First-principles data

The initial uptake of HfCl4 after the inhibitor butylphosphonic acid (100 Pa; a full layer wherever it stays) on TiSi₂(001) (C54, bare) vs. SiO₂ (amorphous, 4.1 OH/nm²) (10 Pa precursor partial pressure) was studied in transition-state theory on rev-vdW-DF2//r2SCAN+rVV10 (no better than guessing on published processes) (remark: this method missed its lab check on sticking probabilities; first steps on ideal surfaces, not a film's selectivity; one patch of a glass that a learned potential made; the slab has a lower form; this approach missed its lab check on selectivity; uptake on SiO2 may be too high; uptake on TiSi2(001) may be too low), where its log₁₀ of the uptake selectivity ratio, TiSi₂(001) over SiO₂, at 150 °C equals -0.2 and its log₁₀ of the uptake selectivity ratio, TiSi₂(001) over SiO₂, at 250 °C equals -0.8.